First-principles data

DFT-HSE06 run on wurtzite AlN, zinc replacing aluminum neighboring zinc replacing aluminum, charge -1, spin 1/2, about Cs symmetry, nucleus: N with 3 Al at 1.85 to 1.88 Å and 1 Zn at 2.00 Å, 3.21 Å from the atom with the most spin, mean of 2 alike finished: principal component of A(¹⁴N) with the smallest absolute value = 0.52 MHz, intermediate-magnitude principal value of the ¹⁴N hyperfine tensor = 0.57 MHz, largest-magnitude principal component of the nitrogen-14 hyperfine interaction = 10.0 MHz, core-polarization correction to the ¹⁴N Fermi-contact hyperfine coupling = -3.05 MHz
DFT-HSE06 run on α-GaN, boron replacing gallium neighboring fluorine replacing nitrogen, charge +1, spin 1/2, about C1 symmetry, nucleus: N with 4 Ga at 1.93 to 1.96 Å, 1.96 Å from the atom with the most spin (remark: this charge is never the stable one) finished: principal component of A(¹⁴N) with the smallest absolute value = 36.4 MHz, intermediate-magnitude principal value of the ¹⁴N hyperfine tensor = 36.7 MHz, largest-magnitude principal component of the nitrogen-14 hyperfine interaction = 46.0 MHz, core-polarization correction to the ¹⁴N Fermi-contact hyperfine coupling = -2.47 MHz
DFT-HSE06 run on c-BN, oxygen replacing nitrogen neighboring interstitial hydrogen, charge +1, spin 1/2, about C3v symmetry, nucleus: N with 4 B at 1.51 to 1.57 Å, 2.05 Å from the atom with the most spin, mean of 3 alike (remark: this charge is never the stable one) finished: principal component of A(¹⁴N) with the smallest absolute value = -0.25 MHz, intermediate-magnitude principal value of the ¹⁴N hyperfine tensor = -0.44 MHz, largest-magnitude principal component of the nitrogen-14 hyperfine interaction = 8.00 MHz, core-polarization correction to the ¹⁴N Fermi-contact hyperfine coupling = -1.92 MHz
DFT-HSE06 run on β-Si3N4 (P63/m), Nb on Si's site, charge -1, spin 1, about Cs symmetry, nucleus: N with 2 Si at 1.69 Å and 1 Nb at 2.13 Å, 2.13 Å from the atom with the most spin finished: principal component of A(¹⁴N) with the smallest absolute value = -3.34 MHz, intermediate-magnitude principal value of the ¹⁴N hyperfine tensor = -3.88 MHz, largest-magnitude principal component of the nitrogen-14 hyperfine interaction = -4.61 MHz, core-polarization correction to the ¹⁴N Fermi-contact hyperfine coupling = -0.38 MHz